First-principles data

BEEF-vdW on rescaled rev-vdW-DF2 geometries run on outward diffusion of O at the Al-terminated NiAl(100) surface, 1.5 O atoms/nm², from its most stable site up to 2.15 Å deep to that on the surface (remark: not checked against measurements; run without spin, though it may be magnetic) finished: overall activation barrier E_a (not ZPE-corrected) = 0.62 eV